Relaxed structures from a DFT study of Cu on In's site at the In core of the 90° Shockley partial in InP (F-43m)

They can include metastable forms and reference structures, such as a clean host or a free molecule. Learned potentials proposed many of the starting structures, and made any amorphous part.

The defect in the dipole's cell (CuIn287P288, charge -2), relaxed in r2SCAN:
576
Lattice="20.4103 -20.5032 0.021 22.9027 20.5032 -0.0398 0 0 16.707" pbc="T T T"
P 21.272 -17.526 0.017
P 16.288 -14.096 0.027
In 18.706 -13.245 0.02
P 11.418 -10.684 0.034
P 18.674 -10.679 0.014
In 21.089 -9.828 0.006
P 21.126 -7.266 0.006
In 8.961 -6.371 0.021
In 30.684 -6.445 0.004
P 37.675 -3.878 0.021
P 8.88 -3.815 0.02
In 3.994 -2.981 0.019
P 39.758 -0.436 -0.017
In 1.25 0.427 0.001
In 8.358 0.41 0.007
P 36.894 2.933 0.019
P 7.985 2.972 -0.009
P 15.004 3.125 -0.01
In 39.303 3.84 0.002
In 17.37 3.923 0.004
P 31.886 6.345 0.029
P 24.592 6.416 -0.014
P 17.445 6.465 0.004
In 34.315 7.23 0.011
In 12.66 7.285 -0.014
In 19.834 7.304 -0.007
In 27.018 7.256 -0.009
P 12.653 9.82 -0.017
P 27.053 9.82 -0.007
P 19.842 9.854 0
In 15.046 10.664 0.022
In 22.24 10.704 -0.008
In 29.475 10.674 0.006
P 29.449 13.239 -0.008
P 22.193 13.259 -0.005
In 17.382 14.083 0.002
In 24.599 14.109 -0.011
P 24.485 16.666 -0.017
In 19.632 17.515 -0.007
In 31.888 3.758 0.077
P 15.002 13.206 0.065
In 33.117 -3.05 0.194
In 14.513 0.619 0.246
P 33.816 -0.639 0.717
In 12.033 0.599 1.498
P 12.746 -3.724 1.933
P 35.982 -0.514 1.932
In 12.669 -6.3 2.037
P 29.959 -0.497 1.962
P 22.893 -0.424 2.041
In 25.35 0.439 1.965
P 25.694 2.986 2.046
P 11.432 3.053 2.029
In 28.162 3.805 2.047
In 6.781 3.896 2.03
In 9.076 7.293 2.031
P 22.927 20.07 2.028
P 17.652 -17.511 2.119
In 20.061 -16.659 2.106
P 19.929 -14.099 2.102
P 27.099 -14.062 2.066
In 15.031 -13.278 2.116
In 22.335 -13.252 2.09
P 15.033 -10.69 2.101
P 22.287 -10.691 2.091
P 29.453 -10.67 2.074
In 31.863 -9.876 2.084
In 10.216 -9.778 2.123
In 17.458 -9.824 2.103
In 24.688 -9.834 2.081
P 17.5 -7.252 2.102
P 24.708 -7.277 2.082
P 31.848 -7.346 2.075
P 10.233 -7.191 2.107
In 19.927 -6.402 2.093
In 27.107 -6.422 2.073
P 27.195 -3.866 2.058
P 5.244 -3.823 2.119
P 20.067 -3.837 2.092
In 22.496 -2.969 2.069
In 29.596 -3.039 2.053
In 36.507 -3.005 2.12
In 7.667 -2.923 2.136
In 15.26 -2.931 2.07
P 15.898 -0.447 2.135
In 4.863 0.427 2.118
In 18.259 0.431 2.114
In 40.908 0.438 2.075
P 4.423 2.968 2.079
P 18.502 2.989 2.085
In 35.571 3.678 2.114
In 13.791 3.95 2.057
In 20.892 3.863 2.08
P 35.514 6.294 2.088
P 21.002 6.421 2.083
P 28.24 6.378 2.069
P 13.848 6.486 2.084
In 30.68 7.222 2.121
In 16.247 7.287 2.091
In 23.405 7.282 2.08
P 16.247 9.83 2.104
P 23.437 9.841 2.083
P 30.705 9.808 2.094
In 18.635 10.693 2.09
In 25.85 10.695 2.082
P 18.582 13.243 2.094
P 25.819 13.256 2.081
In 20.973 14.104 2.083
In 28.236 14.119 2.083
P 20.849 16.655 2.077
In 23.237 17.517 2.064
In 34.225 -6.485 2.197
P 7.314 -0.378 2.195
P 33.037 2.858 2.214
P 34.163 -3.958 2.317
In 32.314 0.368 2.493
P 12.326 -0.435 3.862
In 28.784 0.42 4.012
In 37.229 0.398 4.045
P 30.631 -4.066 4.121
In 26.061 -2.987 4.144
In 11.643 -2.897 4.096
P 3.58 -0.45 4.147
P 26.386 -0.438 4.12
P 14.927 2.975 4.127
P 7.889 3.104 4.143
In 24.498 3.851 4.144
In 10.273 3.956 4.113
P 10.264 6.496 4.123
P 21.248 -17.524 4.201
In 23.644 -16.668 4.187
P 16.293 -14.099 4.2
P 23.519 -14.112 4.184
In 25.911 -13.255 4.171
In 18.71 -13.248 4.192
P 11.421 -10.696 4.202
P 18.676 -10.682 4.188
P 25.857 -10.703 4.173
In 28.25 -9.863 4.162
In 13.832 -9.778 4.184
In 21.091 -9.833 4.181
P 21.123 -7.27 4.179
P 28.24 -7.325 4.162
P 13.854 -7.191 4.161
In 30.655 -6.581 4.164
In 16.3 -6.367 4.194
In 23.532 -6.41 4.17
In 9.033 -6.255 4.197
P 37.699 -3.861 4.206
P 16.413 -3.801 4.204
P 23.653 -3.85 4.162
P 9.073 -3.651 4.197
In 3.949 -2.996 4.19
In 18.876 -2.963 4.183
P 39.723 -0.425 4.153
In 1.17 0.427 4.165
In 14.709 0.402 4.209
In 21.757 0.437 4.175
P 29.345 2.937 4.162
P 22.075 2.988 4.163
P 36.89 2.96 4.191
In 17.31 3.842 4.165
In 39.31 3.836 4.165
P 31.879 6.334 4.229
P 17.408 6.402 4.177
P 24.612 6.415 4.159
In 34.315 7.215 4.175
In 12.661 7.304 4.167
In 19.8 7.267 4.17
In 27.036 7.268 4.156
P 12.647 9.84 4.166
P 19.823 9.823 4.175
P 27.079 9.839 4.164
In 15.053 10.646 4.197
In 22.221 10.686 4.171
In 29.504 10.717 4.175
P 15.026 13.18 4.236
P 22.173 13.241 4.172
P 29.512 13.299 4.164
In 17.389 14.095 4.186
In 24.576 14.094 4.165
P 24.448 16.648 4.159
In 19.654 17.536 4.167
P 19.326 -0.429 4.252
In 8.392 0.586 4.342
In 31.861 3.745 4.296
In 32.93 -3.114 4.4
P 32.23 -0.626 4.984
In 10.859 0.603 5.631
P 30.17 -0.644 5.884
P 27.171 -3.896 6.237
In 29.574 -3.134 6.196
P 36.165 -0.449 6.194
In 40.905 0.438 6.241
In 25.298 0.454 6.241
P 11.44 3.048 6.172
P 25.671 2.997 6.247
In 20.877 3.843 6.248
In 28.124 3.842 6.226
In 13.825 3.868 6.223
P 13.841 6.424 6.237
In 9.069 7.294 6.216
In 23.399 7.264 6.246
P 25.802 13.233 6.249
In 28.217 14.09 6.243
P 22.938 20.077 6.243
P 17.636 -17.512 6.304
In 20.048 -16.663 6.296
P 19.92 -14.102 6.286
P 27.093 -14.071 6.275
In 22.328 -13.257 6.279
In 15.075 -13.229 6.289
P 15.048 -10.654 6.276
P 22.281 -10.696 6.273
P 29.451 -10.667 6.254
In 31.856 -9.858 6.274
In 10.218 -9.789 6.288
In 17.474 -9.813 6.278
In 24.682 -9.842 6.266
P 24.699 -7.286 6.261
P 31.843 -7.325 6.276
P 10.231 -7.201 6.281
P 17.512 -7.248 6.276
In 34.236 -6.494 6.337
In 19.937 -6.402 6.271
In 27.1 -6.449 6.254
In 12.666 -6.312 6.274
P 5.208 -3.861 6.268
P 20.071 -3.843 6.27
P 12.732 -3.729 6.28
In 22.498 -2.979 6.257
In 36.498 -2.991 6.284
In 7.618 -2.943 6.252
In 15.227 -2.912 6.314
P 7.004 -0.455 6.251
P 22.881 -0.434 6.282
In 4.646 0.415 6.28
In 18.074 0.436 6.326
P 4.396 2.973 6.263
P 18.47 2.979 6.261
In 35.66 3.823 6.294
In 6.764 3.883 6.253
P 20.992 6.405 6.255
P 28.228 6.405 6.254
P 35.563 6.394 6.269
In 30.669 7.243 6.296
In 16.231 7.266 6.264
P 16.24 9.814 6.285
P 23.429 9.824 6.255
P 30.7 9.821 6.269
In 18.629 10.68 6.263
In 25.843 10.673 6.251
P 18.582 13.23 6.27
In 20.969 14.104 6.262
P 20.846 16.657 6.259
In 23.234 17.521 6.25
P 34.179 -3.963 6.419
P 33.225 2.936 6.383
P 15.612 -0.372 6.455
In 33.786 0.428 6.724
P 10.573 -0.448 7.975
In 29.113 0.421 8.126
P 26.603 -0.435 8.235
In 28.274 -9.83 8.346
P 28.284 -7.281 8.344
P 30.733 -3.899 8.323
P 23.673 -3.843 8.343
In 26.083 -2.963 8.321
In 11.27 -2.907 8.268
P 39.761 -0.436 8.341
In 8.195 0.376 8.316
In 37.324 0.369 8.312
P 7.956 2.954 8.301
P 22.038 2.984 8.349
P 29.392 2.965 8.284
P 14.985 3.094 8.339
In 10.293 3.92 8.255
In 24.466 3.855 8.334
P 24.587 6.412 8.343
P 10.259 6.461 8.293
In 12.659 7.274 8.315
In 19.823 7.291 8.344
In 27.014 7.251 8.346
P 12.651 9.811 8.326
P 27.048 9.814 8.347
In 22.232 10.694 8.344
P 22.183 13.249 8.348
P 29.44 13.228 8.34
In 24.587 14.098 8.34
P 24.467 16.654 8.334
In 19.631 17.514 8.348
P 21.26 -17.524 8.389
In 23.657 -16.669 8.385
P 16.288 -14.096 8.383
P 23.532 -14.109 8.37
In 18.706 -13.245 8.377
In 25.921 -13.235 8.369
P 11.418 -10.685 8.383
P 18.674 -10.68 8.369
P 25.877 -10.682 8.357
In 13.836 -9.793 8.373
In 21.089 -9.829 8.362
P 21.127 -7.266 8.36
P 13.872 -7.214 8.359
In 8.951 -6.389 8.368
In 16.313 -6.384 8.371
In 23.538 -6.406 8.351
In 30.684 -6.447 8.355
P 37.674 -3.881 8.374
P 8.859 -3.835 8.354
P 16.44 -3.823 8.382
In 3.973 -2.993 8.364
In 18.889 -2.981 8.367
P 3.615 -0.445 8.436
P 19.247 -0.437 8.41
In 1.187 0.426 8.398
In 21.677 0.438 8.355
P 36.894 2.932 8.374
In 31.889 3.757 8.43
In 39.302 3.839 8.359
In 17.358 3.902 8.351
P 31.886 6.344 8.382
P 17.433 6.447 8.353
In 34.316 7.229 8.362
P 19.834 9.843 8.353
In 15.043 10.659 8.371
In 29.471 10.664 8.36
P 15 13.202 8.417
In 17.38 14.08 8.355
In 33.119 -3.051 8.546
In 14.463 0.593 8.582
P 33.819 -0.64 9.066
In 11.945 0.632 9.817
P 12.689 -3.664 10.349
P 29.966 -0.5 10.312
P 35.982 -0.517 10.285
In 25.353 0.437 10.324
P 27.122 -14.115 10.44
P 22.288 -10.692 10.447
P 29.457 -10.685 10.429
In 31.864 -9.883 10.431
In 24.689 -9.835 10.444
P 31.848 -7.351 10.426
P 24.711 -7.279 10.437
In 27.11 -6.426 10.428
In 12.649 -6.262 10.416
P 27.199 -3.871 10.41
In 22.499 -2.975 10.428
In 29.599 -3.041 10.406
P 22.898 -0.431 10.411
In 40.89 0.436 10.448
P 4.463 2.966 10.444
P 25.692 2.983 10.403
P 11.427 3.099 10.35
In 6.852 3.83 10.411
In 20.859 3.849 10.44
In 28.161 3.803 10.401
In 13.783 3.989 10.38
P 35.512 6.294 10.441
P 20.984 6.408 10.438
P 28.238 6.375 10.424
P 13.842 6.514 10.427
In 9.088 7.275 10.394
In 16.248 7.291 10.439
In 23.39 7.271 10.433
P 23.427 9.831 10.436
P 30.703 9.803 10.448
In 18.635 10.692 10.443
In 25.84 10.684 10.434
P 18.581 13.241 10.448
P 25.807 13.245 10.432
In 20.971 14.1 10.437
In 28.225 14.102 10.431
P 20.846 16.651 10.433
In 23.234 17.511 10.422
P 22.903 20.061 10.429
P 17.648 -17.512 10.479
In 20.055 -16.659 10.474
P 19.926 -14.1 10.462
In 15.029 -13.28 10.471
In 22.331 -13.251 10.454
P 15.033 -10.692 10.461
In 10.216 -9.786 10.473
In 17.458 -9.829 10.459
P 17.504 -7.258 10.464
P 10.227 -7.2 10.456
In 34.224 -6.487 10.549
In 19.931 -6.408 10.451
P 5.222 -3.84 10.46
P 20.072 -3.846 10.456
In 7.645 -2.968 10.474
In 36.507 -3.008 10.474
In 15.216 -2.919 10.45
In 4.863 0.421 10.501
In 18.104 0.427 10.528
P 18.456 2.976 10.452
In 35.569 3.679 10.466
In 30.679 7.218 10.474
P 16.247 9.832 10.455
P 7.338 -0.414 10.567
P 15.674 -0.403 10.619
P 33.038 2.858 10.567
P 34.162 -3.96 10.67
In 32.319 0.367 10.845
P 11.516 -0.239 12.302
In 28.793 0.419 12.362
In 37.216 0.398 12.403
In 23.673 -16.671 12.545
P 23.53 -14.115 12.539
In 18.705 -13.251 12.547
In 25.928 -13.272 12.529
P 18.677 -10.688 12.542
P 25.864 -10.717 12.527
In 28.256 -9.872 12.518
In 13.826 -9.772 12.536
In 21.09 -9.837 12.535
P 21.129 -7.277 12.532
P 28.243 -7.333 12.516
P 13.848 -7.183 12.514
In 30.657 -6.586 12.517
In 16.296 -6.366 12.548
In 23.535 -6.411 12.522
In 9.007 -6.317 12.55
P 30.632 -4.07 12.475
P 23.661 -3.855 12.514
P 8.996 -3.734 12.543
In 3.959 -3.006 12.547
In 18.865 -2.973 12.539
In 26.067 -2.991 12.496
In 11.463 -2.809 12.469
P 3.618 -0.457 12.536
P 26.4 -0.443 12.469
P 39.705 -0.429 12.519
In 1.197 0.429 12.537
In 21.725 0.433 12.523
P 29.348 2.936 12.514
P 8.052 3.011 12.506
P 14.842 3.039 12.498
P 22.058 2.982 12.514
P 36.884 2.96 12.546
In 17.266 3.838 12.528
In 24.485 3.845 12.496
In 39.304 3.833 12.521
In 10.405 3.951 12.53
P 17.389 6.399 12.532
P 24.602 6.408 12.511
P 10.286 6.488 12.486
In 34.314 7.215 12.529
In 12.671 7.322 12.526
In 19.787 7.261 12.525
In 27.027 7.259 12.509
P 19.819 9.819 12.529
P 27.067 9.828 12.517
P 12.65 9.854 12.519
In 22.218 10.683 12.525
In 29.491 10.696 12.529
P 22.174 13.239 12.526
P 29.486 13.273 12.516
In 17.39 14.096 12.54
In 24.578 14.091 12.52
P 24.455 16.647 12.513
In 19.653 17.534 12.523
P 21.272 -17.522 12.556
P 16.289 -14.103 12.554
P 11.418 -10.695 12.556
P 37.698 -3.861 12.561
P 16.4 -3.802 12.558
P 19.282 -0.435 12.6
In 8.699 0.518 12.58
In 14.315 0.526 12.632
In 31.862 3.744 12.649
P 31.878 6.333 12.583
In 15.058 10.651 12.551
P 15.026 13.184 12.59
In 32.931 -3.116 12.754
P 32.231 -0.627 13.338
P 30.172 -0.646 14.237
Cu 11.295 0.69 14.34
In 29.576 -3.136 14.549
P 7.288 -0.415 14.544
In 20.052 -16.664 14.643
P 19.92 -14.104 14.637
P 27.127 -14.111 14.613
In 22.327 -13.257 14.627
In 15.072 -13.232 14.64
P 15.049 -10.659 14.621
P 22.282 -10.697 14.625
P 29.457 -10.674 14.61
In 31.86 -9.858 14.634
In 10.218 -9.791 14.646
In 17.473 -9.819 14.628
In 24.682 -9.84 14.61
P 17.517 -7.257 14.62
P 24.7 -7.285 14.612
P 31.843 -7.325 14.632
P 10.227 -7.205 14.64
In 27.102 -6.45 14.605
In 19.94 -6.409 14.619
In 12.649 -6.277 14.61
P 20.078 -3.852 14.612
P 27.174 -3.898 14.591
P 5.226 -3.843 14.63
P 12.68 -3.69 14.591
In 7.647 -2.958 14.619
In 22.502 -2.983 14.604
In 36.496 -2.991 14.638
In 15.177 -2.903 14.646
P 36.157 -0.451 14.551
P 22.896 -0.441 14.603
In 4.846 0.426 14.575
In 17.987 0.442 14.639
In 40.906 0.439 14.594
In 25.308 0.454 14.581
P 11.457 2.933 14.574
P 4.463 2.971 14.601
P 18.447 2.979 14.61
P 25.673 2.996 14.593
In 6.854 3.831 14.603
In 20.861 3.841 14.596
In 28.125 3.842 14.577
In 35.656 3.824 14.65
In 13.767 3.916 14.628
P 20.987 6.404 14.607
P 28.228 6.404 14.606
P 35.559 6.394 14.624
P 13.839 6.462 14.607
In 9.092 7.287 14.581
In 16.234 7.277 14.627
In 23.395 7.265 14.599
P 16.244 9.824 14.641
P 23.431 9.827 14.609
P 30.699 9.82 14.624
In 18.633 10.686 14.618
In 25.845 10.679 14.606
P 18.586 13.235 14.624
P 25.811 13.242 14.605
In 20.974 14.107 14.616
In 28.228 14.1 14.604
P 20.853 16.659 14.613
In 23.243 17.521 14.605
P 22.94 20.075 14.593
P 17.639 -17.511 14.654
In 34.236 -6.494 14.692
P 15.483 -0.347 14.747
P 33.222 2.936 14.738
In 30.669 7.243 14.651
P 34.177 -3.963 14.775
In 33.781 0.428 15.082
P 10.721 -0.375 16.281
In 29.112 0.421 16.479
In 11.279 -2.841 16.623
P 26.602 -0.433 16.584
P 29.392 2.965 16.636
In 10.344 3.905 16.616
In 23.67 -16.673 16.709
P 23.537 -14.112 16.708
In 25.923 -13.23 16.682
P 25.878 -10.677 16.696
In 13.837 -9.798 16.713
In 28.274 -9.825 16.695
P 28.283 -7.277 16.698
P 13.876 -7.222 16.676
In 16.314 -6.385 16.705
In 23.537 -6.404 16.702
P 30.732 -3.898 16.678
P 16.443 -3.826 16.687
P 23.673 -3.842 16.694
In 18.89 -2.979 16.698
In 26.083 -2.962 16.673
P 3.704 -0.425 16.704
P 19.28 -0.438 16.669
In 21.7 0.441 16.664
In 37.322 0.37 16.664
P 22.048 2.989 16.687
In 24.473 3.859 16.679
P 10.27 6.453 16.664
